Simulation summary

[r2SCAN+rVV10 shifted to the HSE06 gap] C20H18I4N4O2 in P-1: linear absorption coefficient (direct transitions, 589 nm) = 9.6 per μm
[r2SCAN+rVV10 shifted to the HSE06 gap] FeSbO2At in P2_1/m: linear absorption coefficient (direct transitions, 589 nm) = 7.2 per μm
[r2SCAN+rVV10 shifted to the HSE06 gap] Cs2NiCrS4 in Fddd: linear absorption coefficient (direct transitions, 589 nm) = 7.8 per μm
[r2SCAN shifted to the HSE06 gap] Eu(ClO4)3 in P63/m: linear absorption coefficient (direct transitions, 589 nm) = 3.9 per μm
[r2SCAN shifted to the HSE06 gap] K2Na2IO6 in C2/m: linear absorption coefficient (direct transitions, 589 nm) = 45 per μm
[r2SCAN+rVV10 shifted to the HSE06 gap] WMo3Se2S6 in P-6m2: linear absorption coefficient (direct transitions, 589 nm) = 7.3 per μm
[r2SCAN+rVV10 shifted to the HSE06 gap] FrAuBr3 in I4/mmm: linear absorption coefficient (direct transitions, 589 nm) = 37 per μm
[r2SCAN+U+rVV10 shifted to the HSE06 gap] GaTiI4 in C2/m: linear absorption coefficient (direct transitions, 589 nm) = 21 per μm
[r2SCAN+rVV10 shifted to the HSE06 gap] CsNiThSe3 in P-1: linear absorption coefficient (direct transitions, 589 nm) = 9.6 per μm
[r2SCAN shifted to the HSE06 gap] K3Ru2O6 in R3: linear absorption coefficient (direct transitions, 589 nm) = 37 per μm
[r2SCAN+rVV10 shifted to the HSE06 gap] Y2SiCl2 in R-3m: linear absorption coefficient (direct transitions, 589 nm) = 37 per μm
[r2SCAN shifted to the HSE06 gap] SrAg5F8 in I-4m2: linear absorption coefficient (direct transitions, 589 nm) = 8.1 per μm
[r2SCAN+rVV10 shifted to the HSE06 gap] Rb2Hg2CrBr4 in I4/mmm: linear absorption coefficient (direct transitions, 589 nm) = 3.2 per μm
[r2SCAN+U shifted to the HSE06 gap] Y2V2O7 in P-1: linear absorption coefficient (direct transitions, 589 nm) = 12 per μm
[r2SCAN shifted to the HSE06 gap] Sr3CaRhO6 in R-3c: linear absorption coefficient (direct transitions, 589 nm) = 9.8 per μm
[r2SCAN+rVV10 shifted to the HSE06 gap] Rb3InNp2S6 in C2/m: linear absorption coefficient (direct transitions, 589 nm) = 3.8 per μm